| Compound | Space group | Case | Theory | Median mean free path of heat-carrying phonons [nm] | Median phonon group velocity (heat-carrying modes) [km/s] | Median lifetime of the phonons responsible for heat conduction [ps] |
|---|---|---|---|---|---|---|
| GeSbTe3 | R-3, No. 148 | at T = 300 K | r2SCAN+rVV10 | 33 | 1.5 | 21 |